Calculated properties

Q: What does r2SCAN-D4/SMD//B3LYP-D4 give for acid hydrolysis of the Ge–Si bond in the SiGe cluster model GeH₃-SiH₃ by aqueous H₃O⁺ (reactants plus 3 explicit H2O, etchant conc. 1 M, direct non-adduct route) (remark: this method missed its lab check; ωB97M-V's barriers for Ge and SiGe are far above those from measured etch rates)?
A: The ΔG‡ at 25 °C (maximum rise in G from the reactants or any prior minimum) is 187.7 kJ/mol and the log10(k_Eyring/s⁻¹) per bond at 25 °C with 1 mol/L etchant is -20.1.

Q: What does ωB97M-V/SMD//B3LYP-D4 give for the aqueous cleavage of the Si-O bond of Si(CH3)F2-OSiH3 (a cluster model of a low-k organosilicate) by acid hydrolysis with H3O⁺ (3 further explicit waters, etchant at 1 mol/L, an alternative to the lowest path found, associative path) (remark: this method missed its lab check; probably too high, as the hydronium must stay beside the bond)?
A: The ΔG‡ at 25 °C (maximum rise in G from the reactants or any prior minimum) is 100.0 kJ/mol.

Q: What does ωB97M-V/C-PCM//B3LYP-D4 give for Si nitride Si-N bond cleavage by H₂F₃⁻ (Si(NH₂)(OH)₂-NH₂ cluster, aqueous phase) (3 additional explicit H₂O, etchant at 1 mol L⁻¹, associative reaction path) (remark: this method missed its lab check; ωB97M-V's Si-N barriers are far below those from measured etch rates)?
A: The ΔG‡ at 25 °C (maximum rise in G from the reactants or any prior minimum) is 28.1 kJ/mol and the log10(k_Eyring/s⁻¹) per bond at 25 °C with 1 mol/L etchant is 7.9.

Task: estimate the PBE0-D3(BJ)/SMD//B3LYP-D4 result for Si-Si scission by HF(aq) (Si model cluster: Si(SiH₃)(OH)₂-SiH₃) (microsolvated by 4 extra waters, 1 mol/L etchant, associative route, not the most favorable path found) (remark: this method missed its lab check).
Answer: ΔG‡ at 25 °C (maximum rise in G from the reactants or any prior minimum) 74.2 kJ/mol

Task: estimate the ωB97M-V/SMD//B3LYP-D4 result for the splitting of the Si–N linkage of Si(NHSiH₃)₂(NH₂)-NH₂ (a molecular model of silicon nitride) by a pair of HF molecules in aqueous media (3 additional explicit water molecules, 1 M preassociated etchant, associative pathway) (remark: this method missed its lab check; ωB97M-V's Si-N barriers are far below those from measured etch rates).
Answer: ΔG‡ at 25 °C (maximum rise in G from the reactants or any prior minimum) 34.3 kJ/mol and log10 of the Eyring rate constant per bond (s⁻¹) at 25 °C and 1 M preassociated etchant 6.8

Task: estimate the ωB97M-V/C-PCM//B3LYP-D4 result for F⁻ cleavage of Si-C in SiF₃-C₂H₅(aq), a cluster model of a low-κ film as made or after plasma (microsolvated by 3 extra waters, 1 mol/L etchant, associative route, not the most favorable path found) (remark: this method missed its lab check).
Answer: ΔG‡ at 25 °C (maximum rise in G from the reactants or any prior minimum) 141.9 kJ/mol

Q: What does LC-ωPBE-D3(BJ)/SMD//B3LYP-D4 give for the HF/HCl-driven Si-O bond-breaking step of Si(OH)₂-O within the strained SiO₂ model ring Si(OH)₂O(SiH₂O), in water (3 additional explicit water molecules, 1 M preassociated etchant, associative pathway) (remark: this method missed its lab check)?
A: The ΔG‡ at 25 °C (maximum rise in G from the reactants or any prior minimum) is 31.3 kJ/mol and the log10 of the Eyring rate constant per bond (s⁻¹) at 25 °C and 1 M preassociated etchant is 7.3.

Task: estimate the r2SCAN-D4/SMD//B3LYP-D4 result for Al–P bond cleavage in Al(OH)₂(H₂O)-PH₂ (a cluster model of AlP) by OH⁻ in aqueous solution (hydrolysis in 1 M etchant with 3 extra explicit solvent waters) (remark: this method missed its lab check; the metal has fewer neighbors than in many solids, so may react far more easily than its film; the metal may hold too few waters; ωB97M-V's barriers on metals are below measured ones).
Answer: ΔG‡ at 25 °C (maximum rise in G from the reactants or any prior minimum) 31.1 kJ/mol and log10(k_Eyring/s⁻¹) per bond at 25 °C with 1 mol/L etchant 7.3

Q: What does ωB97M-V/SMD//B3LYP-D4 give for the cleavage of the Si–O bond in the cluster model Si(NH₂)₃–OSiH₃ of silicon oxynitride by HF₂⁻ and NH₄⁺ in water (3 additional explicit water molecules, 1 M preassociated etchant, associative pathway) (remark: this method missed its lab check; probably overstates the barrier, as another protonated group would leave first)?
A: The Gibbs free energy of activation ΔG‡ at 25 °C for the greatest climb from the reactants or any previously reached minimum (whether or not on the path) is 95.8 kJ/mol and the log10 of the Eyring rate constant per bond (s⁻¹) at 25 °C and 1 M preassociated etchant is -4.0.

Q: What does ωB97M-V/SMD//B3LYP-D4 give for the aqueous cleavage of the Si-O bond of Si(OSiH3)3-OSiH3 (a cluster model of SiO2) by two HF (3 further explicit waters, etchant at 1 mol/L, its parts already together, associative path) (remark: this method missed its lab check)?
A: The ΔG‡ at 25 °C (maximum rise in G from the reactants or any prior minimum) is 66.1 kJ/mol and the log10 of the Eyring rate constant per bond (s⁻¹) at 25 °C and 1 M preassociated etchant is 1.2.

Task: estimate the ωB97M-V/SMD//B3LYP-D4 result for the reaction of HCl with the germanium silicate model compound GeF₃-OSi(OH)₃ to break the Ge–O bond under aqueous conditions (3 additional explicit water molecules, 1 M preassociated etchant, associative pathway) (remark: this method missed its lab check).
Answer: ΔG‡ at 25 °C (maximum rise in G from the reactants or any prior minimum) 28.6 kJ/mol and log10 of the Eyring rate constant per bond (s⁻¹) at 25 °C and 1 M preassociated etchant 7.8

Q: What does ωB97M-V/SMD//B3LYP-D4 give for the Ge–H bond of Ge(GeH₃)₃–H, a germanium cluster model, cleaved by HF₂⁻ with NH₄⁺ in water (1 M pre-complexed etchant, +3 explicit H2O, direct reaction, no adduct formed) (remark: this method missed its lab check; ωB97M-V's barriers for Ge and SiGe are far above those from measured etch rates)?
A: The ΔG‡ at 25 °C (maximum rise in G from the reactants or any prior minimum) is 132.8 kJ/mol and the log10 of the Eyring rate constant per bond (s⁻¹) at 25 °C and 1 M preassociated etchant is -10.5.

Q: What does DLPNO-CCSD(T)/CBS//B3LYP-D4 plus ωB97M-V/SMD solvation give for the aqueous oxidation of the Si-H bond of Si(NH2)3-H (a cluster model of hydrogen-rich nitride or polysilazane) by H2O2 (3 further explicit waters, etchant at 1 mol/L, an alternative to the lowest path found, multistep oxidation) (remark: this method missed its lab check; the vibrations don't confirm a saddle)?
A: The ΔG‡ at 25 °C (maximum rise in G from the reactants or any prior minimum) is 80.3 kJ/mol.

Task: estimate the PBE0-D3(BJ)/SMD//B3LYP-D4 result for Ge–Ge bond oxidation in GeH₂(GeH₃)-GeH₃ (a germanium cluster model) by H₂O₂ in aqueous solution (etchant conc. 1 M, single-step oxidation, 6 added explicit H₂O) (remark: this method missed its lab check; another saddle is lower in this method; ωB97M-V's barriers for Ge and SiGe are far above those from measured etch rates).
Answer: ΔG‡ at 25 °C (maximum rise in G from the reactants or any prior minimum) 168.7 kJ/mol and log10(k_Eyring/s⁻¹) per bond at 25 °C with 1 mol/L etchant -16.8

Q: What does ωB97M-V/C-PCM//B3LYP-D4 give for the aqueous oxidation of the In-As bond of In(OH)2(H2O)-AsH2 (a cluster model of InAs) by H2O2 (4 further explicit waters, etchant at 1 mol/L, multistep oxidation) (remark: this method missed its lab check; B3LYP-D4 and ωB97M-V disagree, so the saddle may be misplaced; probably too high, as this functional overestimates saddles with a long O-O bond; the metal has fewer neighbors than in many solids, so may react far more easily than its film; the metal may hold too few waters; ωB97M-V's barriers on metals are below measured ones)?
A: The ΔG‡ at 25 °C (maximum rise in G from the reactants or any prior minimum) is 133.0 kJ/mol and the log10(k_Eyring/s⁻¹) per bond at 25 °C with 1 mol/L etchant is -10.5.

Task: estimate the PBE0-D3(BJ)/SMD//B3LYP-D4 result for Cd–Te bond cleavage in Cd(OH)(H₂O)₂-TeH (a cluster model of CdTe) by H₃PO₄ in aqueous solution (3 extra explicit H2O, [etchant] = 1 M, incoming ligand coordinates to the metal first) (remark: this method missed its lab check; the metal has fewer neighbors than in many solids, so may react far more easily than its film; the metal may hold too few waters; ωB97M-V's barriers on metals are below measured ones).
Answer: ΔG‡ at 25 °C (maximum rise in G from the reactants or any prior minimum) 69.4 kJ/mol and log10(k_Eyring/s⁻¹) per bond at 25 °C with 1 mol/L etchant 0.6

Task: estimate the r2SCAN-D4/SMD//B3LYP-D4 result for the aqueous cleavage of the Si-Si bond of Si(OH)3-SiH2BH3⁻ (a cluster model of boron-doped silicon) by OH⁻ (3 further explicit waters, etchant at 1 mol/L, associative path) (remark: this method missed its lab check; continuum solvation is poor at so high a charge).
Answer: ΔG‡ at 25 °C (maximum rise in G from the reactants or any prior minimum) 86.2 kJ/mol and log10(k_Eyring/s⁻¹) per bond at 25 °C with 1 mol/L etchant -2.3

Q: What does ωB97M-V/C-PCM//B3LYP-D4 give for the reaction of HCl with the hafnium silicate model compound Hf(OH)₃-OSi(OH)₃ to break the Hf–O bond under aqueous conditions (with 3 extra waters treated explicitly, 1 mol L⁻¹ preassembled etchant, metal first coordinates the incoming group) (remark: this method missed its lab check; the metal has fewer neighbors than in many solids, so may react far more easily than its film; the metal may hold too few waters; ωB97M-V's barriers on metals are below measured ones; forms with a further bridge, which can be much lower, were left out)?
A: The ΔG‡ at 25 °C (maximum rise in G from the reactants or any prior minimum) is 64.9 kJ/mol and the log10 of the Eyring rate constant per bond (s⁻¹) at 25 °C and 1 M preassociated etchant is 1.4.

Q: What does ωB97M-V/SMD//B3LYP-D4 give for hydrolysis of the Si–O bond in the SiO₂ cluster model Si(OH)₂F-OSiH₃ by H2O in aqueous solution (alternative associative route rather than the lowest found, in neat water with 4 additional explicit waters) (remark: this method missed its lab check)?
A: The ΔG‡ at 25 °C (maximum rise in G from the reactants or any prior minimum) is 56.7 kJ/mol.

Q: What does LC-ωPBE-D3(BJ)/SMD//B3LYP-D4 give for the Ge-Ge bond oxidation of GeH₂(OH)-GeH₃ (germanium cluster model) by H₂O₂ with HF in aqueous solution (multi-step oxidation pathway, 3 extra explicit waters, 1 mol L⁻¹ pre-associated etchant) (remark: this method missed its lab check; ωB97M-V's barriers for Ge and SiGe are far above those from measured etch rates)?
A: The ΔG‡ at 25 °C (maximum rise in G from the reactants or any prior minimum) is 148.5 kJ/mol and the log10 of the Eyring rate constant per bond (s⁻¹) at 25 °C and 1 M preassociated etchant is -13.2.

Task: estimate the r2SCAN-D4/SMD//B3LYP-D4 result for the aqueous cleavage of the Ti-O bond of TiF3-OSi(OH)3 (a cluster model of a silicate of Ti) by HF (3 further explicit waters, etchant at 1 mol/L, a path on which the metal first binds the new group) (remark: this method missed its lab check; the metal has fewer neighbors than in many solids, so may react far more easily than its film; the metal may hold too few waters; ωB97M-V's barriers on metals are below measured ones; forms with a further bridge, which can be much lower, were left out).
Answer: ΔG‡ at 25 °C (maximum rise in G from the reactants or any prior minimum) 36.1 kJ/mol and log10(k_Eyring/s⁻¹) per bond at 25 °C with 1 mol/L etchant 6.5

Q: What does LC-ωPBE-D3(BJ)/SMD//B3LYP-D4 give for the aqueous cleavage of the Si-O bond of SiF3-OAl(OH)3⁻ (a cluster model of a silicate of Al) by HF with H3O⁺ (3 additional explicit water molecules, 1 M preassociated etchant, associative pathway) (remark: this method missed its lab check; the metal has fewer neighbors than in many solids, so may react far more easily than its film; the metal may hold too few waters; forms with a further bridge, which can be much lower, were left out)?
A: The ΔG‡ at 25 °C (maximum rise in G from the reactants or any prior minimum) is 45.5 kJ/mol and the log10 of the Eyring rate constant per bond (s⁻¹) at 25 °C and 1 M preassociated etchant is 4.8.

Task: estimate the r2SCAN-D4/SMD//B3LYP-D4 result for silicon nitride Si-N scission by OH⁻ with N(CH₃)₄⁺ (aqueous, cluster model Si(NH₂)(OH)₂-N(SiH₃)₂) (3 additional explicit water molecules, 1 M preassociated etchant, associative pathway) (remark: this method missed its lab check; ωB97M-V's Si-N barriers are far below those from measured etch rates).
Answer: ΔG‡ at 25 °C (maximum rise in G from the reactants or any prior minimum) 61.4 kJ/mol and log10 of the Eyring rate constant per bond (s⁻¹) at 25 °C and 1 M preassociated etchant 2.0

Q: What does ωB97M-V/SMD//B3LYP-D4 give for the edge-site Si(OH)F-Si bond of a Si10 cluster model of H-terminated Si(100), oxidized in water by H₂O₂ + F⁻ (multi-step oxidation pathway, 3 extra explicit waters, 1 mol L⁻¹ pre-associated etchant) (remark: this method missed its lab check)?
A: The ΔG‡ at 25 °C (maximum rise in G from the reactants or any prior minimum) is 39.6 kJ/mol and the log10 of the Eyring rate constant per bond (s⁻¹) at 25 °C and 1 M preassociated etchant is 5.9.

Task: estimate the DLPNO-CCSD(T)/CBS//B3LYP-D4 plus ωB97M-V/SMD solvation result for the aqueous cleavage of the Si-Si bond of Si(OH)3-SiH2PH2 (a cluster model of phosphorus-doped silicon) by F⁻ (microsolvated by 3 extra waters, 1 mol/L etchant, associative route, not the most favorable path found) (remark: this method missed its lab check).
Answer: ΔG‡ at 25 °C (maximum rise in G from the reactants or any prior minimum) 52.1 kJ/mol

Task: estimate the PBE0-D3(BJ)/SMD//B3LYP-D4 result for Si–O bond cleavage in SiF₃-OSiH₃ (a cluster model of SiO₂) by H₃PO₄ in aqueous solution (6 additional explicit H₂O, etchant at 1 mol L⁻¹, associative reaction path) (remark: this method missed its lab check).
Answer: ΔG‡ at 25 °C (maximum rise in G from the reactants or any prior minimum) 48.0 kJ/mol and log10(k_Eyring/s⁻¹) per bond at 25 °C with 1 mol/L etchant 4.4

Q: What does DLPNO-CCSD(T)/CBS//B3LYP-D4 plus ωB97M-V/SMD solvation give for the aqueous oxidation of the Si-Si bond of SiF3-SiH2OH (a cluster model of silicon) by H2O2 (3 further explicit waters, etchant at 1 mol/L, multistep oxidation) (remark: this method missed its lab check)?
A: The ΔG‡ at 25 °C (maximum rise in G from the reactants or any prior minimum) is 51.8 kJ/mol and the log10(k_Eyring/s⁻¹) per bond at 25 °C with 1 mol/L etchant is 3.7.

Q: What does ωB97M-V/SMD//B3LYP-D4 give for the Ge-Ge bond oxidation of Ge(GeH₃)₂(OH)-GeH₃ (germanium cluster model) by H₂O₂ with NH₃ in aqueous solution (multi-step oxidation pathway, 3 extra explicit waters, 1 mol L⁻¹ pre-associated etchant) (remark: this method missed its lab check; ωB97M-V's barriers for Ge and SiGe are far above those from measured etch rates)?
A: The ΔG‡ at 25 °C (maximum rise in G from the reactants or any prior minimum) is 108.3 kJ/mol and the log10 of the Eyring rate constant per bond (s⁻¹) at 25 °C and 1 M preassociated etchant is -6.2.

Task: estimate the PBE0-D3(BJ)/SMD//B3LYP-D4 result for the aqueous cleavage of the Si-O bond of Si(GeH3)3-OH (a cluster model of SiGe) by water (3 further explicit waters, in pure water, associative path) (remark: this method missed its lab check).
Answer: ΔG‡ at 25 °C (maximum rise in G from the reactants or any prior minimum) 79.2 kJ/mol and log10(k_Eyring/s⁻¹) per bond at 25 °C in pure water -1.1

Task: estimate the r2SCAN-D4/SMD//B3LYP-D4 result for the aqueous cleavage of the Si-F bond of Si(OH)3-F by water (1 further explicit water, in pure water, associative path) (remark: this method missed its lab check).
Answer: ΔG‡ at 25 °C (maximum rise in G from the reactants or any prior minimum) 86.7 kJ/mol and log10(k_Eyring/s⁻¹) per bond at 25 °C in pure water -2.4

Q: What does LC-ωPBE-D3(BJ)/SMD//B3LYP-D4 give for the Sc-O bond cleavage of the Sc silicate cluster model Sc(OH)₂(H₂O)-OSi(OH)₃ by acid hydrolysis with H₃O⁺ in water (hydrolysis in 1 M etchant with 3 extra explicit solvent waters) (remark: this method missed its lab check; the metal has fewer neighbors than in many solids, so may react far more easily than its film; the metal may hold too few waters; ωB97M-V's barriers on metals are below measured ones; forms with a further bridge, which can be much lower, were left out)?
A: The ΔG‡ at 25 °C (maximum rise in G from the reactants or any prior minimum) is 53.9 kJ/mol and the log10(k_Eyring/s⁻¹) per bond at 25 °C with 1 mol/L etchant is 3.4.

Task: estimate the DLPNO-CCSD(T)/CBS//B3LYP-D4 plus ωB97M-V/SMD solvation result for the aqueous cleavage of the Si-As bond of SiF3-AsH2 (a cluster model of arsenic-doped silicon) by F⁻ (3 further explicit waters, etchant at 1 mol/L, associative path) (remark: this method missed its lab check).
Answer: ΔG‡ at 25 °C (maximum rise in G from the reactants or any prior minimum) 48.3 kJ/mol and log10(k_Eyring/s⁻¹) per bond at 25 °C with 1 mol/L etchant 4.3